Computed values

transition-state theory on r2SCAN+rVV10 gives the reaction HfCp(NMe2)3 → Hf(NMe2)3* + C5H5* (HfCp(NMe2)3 = (cyclopentadienyl)tris(dimethylamido)hafnium) on Pt (111), bare (surface cell area 1.07 nm², p = 10 Pa) (remark: this method missed its lab check on sticking probabilities; a lower path may exist; crowded by its periodic images; its electronic state is in doubt; with estimated vibrations) a log10 of the prefactor of the reaction from the adsorbed state in s⁻¹ (250 °C) of 14.1 and a log10 of the rate constant of the reaction from the adsorbed state in s⁻¹ (250 °C) of 1.7.
transition-state theory on r2SCAN+rVV10 predicts that the reaction Y(MeCp)3 → Y(MeCp)2* + MeCp* (Y(MeCp)3 = tris(methylcyclopentadienyl)yttrium) at a full inhibitor layer of butanethiol (bound by BuSH → C4H9S* + ½ H2; 5.6 per nm²), less one molecule per cell, on clean TiN(100) surface (surface cell area 1.78 nm², p = 10 Pa) (remark: not checked against measurements; a surface atom is drawn up, over an unknown barrier; from a constrained structure, not a true saddle; its electronic state is in doubt; the reference layer relaxed to a lower form; with estimated vibrations) has a log10 of the prefactor of the reaction from the adsorbed state in s⁻¹ (250 °C) of 12.0 and a log10 of the rate constant of the reaction from the adsorbed state in s⁻¹ (250 °C) of -61.9.
transition-state theory on r2SCAN+rVV10 predicts that the reaction Ru(tmm)(CO)3 → Ru(tmm)(CO)2* + CO (Ru(tmm)(CO)3 = tricarbonyl(trimethylenemethane)ruthenium) at a full inhibitor layer of butanethiol (bound by BuSH + OH* → C4H9S* + H2O; 5.8 per nm²) on hydroxylated hexagonal La2O3(0001), with 10.0 OH per nm² (1.20 nm² cell, gas at 10 Pa) (remark: not checked against measurements; from a constrained structure, not a true saddle; the slab has a lower form; the surface has many forms, and lower ones may exist; with estimated vibrations) has a log10 of the prefactor of the reaction from the adsorbed state in s⁻¹ (250 °C) of 12.3 and a log10 of the rate constant of the reaction from the adsorbed state in s⁻¹ (250 °C) of -65.4.
transition-state theory on r2SCAN+rVV10 predicts that the reaction SiH2(NEt2)2 → C8H21N2Si* + H* (by C-H scission; SiH2(NEt2)2 = bis(diethylamino)silane) at a full inhibitor layer of butanethiol (bound by BuSH → C4H9S* + ½ H2; 5.7 per nm²), less one molecule per cell, on Ru (0001), bare (surface cell area 1.57 nm², p = 10 Pa) (remark: not checked against measurements; an unconfirmed saddle; with estimated vibrations) has a log10 of the prefactor of the reaction from the adsorbed state in s⁻¹ (250 °C) of 11.4 and a log10 of the rate constant of the reaction from the adsorbed state in s⁻¹ (250 °C) of 1.5.
transition-state theory on r2SCAN+rVV10 gives the reaction MoO2(acac)* + H2 → (MoO2(acac)·H2)* (with its H-H bond parted) on amorphous WO3 with 4.1 OH per nm² (a model of tungsten's native oxide), carrying the product of MoO2(acac)2 → MoO2(acac)* + acac* (1.46 nm² cell, gas at 10 Pa) (remark: not checked against measurements; a spin crossing wasn't calculated; one patch of a glass that a learned potential made; the path was followed in a higher electronic state; the precursor's own reaction is doubtful; with estimated vibrations) a log10 of the prefactor of the reaction from the adsorbed state in s⁻¹ (250 °C) of 10.2 and a log10 of the rate constant of the reaction from the adsorbed state in s⁻¹ (250 °C) of -5.4.
transition-state theory on r2SCAN+rVV10 gives the reaction MoF6 → MoF5* + F* at a full inhibitor layer of pyridine (bound by pyridine → C5H4N* + ½ H2; 4.6 per nm²) on Mo (110), bare (surface cell area 1.54 nm², p = 10 Pa) (remark: not checked against measurements; each molecule is taken to wait as the bound ion; from a constrained structure, not a true saddle; the adsorbed precursor is ionized, so this holds only at about one per cell; the top may be a constrained point on the way into the layer; with estimated vibrations) a log10 of the prefactor of the reaction from the adsorbed state in s⁻¹ (400 °C) of 12.7 and a log10 of the rate constant of the reaction from the adsorbed state in s⁻¹ (400 °C) of 3.0.
transition-state theory on r2SCAN+rVV10 predicts that the reaction [C2H5O]* + Hf(NMe2)4 → NMe2* + [C2H5O]Hf(NMe2)3 (Hf(NMe2)4 = tetrakis(dimethylamido)hafnium) at a full inhibitor layer of ethanol (bound by EtOH → C2H5O* + ½ H2; 7.8 per nm²), less one molecule per cell, on clean distorted cubic-phase TaN(100) (surface cell area 1.54 nm², p = 10 Pa) (remark: not checked against measurements; a structure isn't fully relaxed; from a constrained structure, not a true saddle; its electronic state is in doubt; the ideal slab's distortion is peculiar to this cell; with estimated vibrations) has a log10 of the prefactor of the reaction from the adsorbed state in s⁻¹ (250 °C) of 6.6 and a log10 of the rate constant of the reaction from the adsorbed state in s⁻¹ (250 °C) of -38.8.
transition-state theory on r2SCAN+rVV10 predicts that the reaction O-H* + HfCl4 → O-HfCl3* + HCl at a full inhibitor layer of phenylphosphonic acid (bound by PhPO3H2 + OH* → PC6H5O3* + H* + H2O; 3.3 per nm²), less one molecule per cell, on OH-terminated amorphous HfO₂ (6.7 OH nm⁻²) (surface cell area 1.19 nm², p = 10 Pa) (remark: not checked against measurements; from a constrained structure, not a true saddle; one patch of a glass that a learned potential made; the true top may be higher; with estimated vibrations) has a log10 of the prefactor of the reaction from the adsorbed state in s⁻¹ (250 °C) of 12.6 and a log10 of the rate constant of the reaction from the adsorbed state in s⁻¹ (250 °C) of 1.6.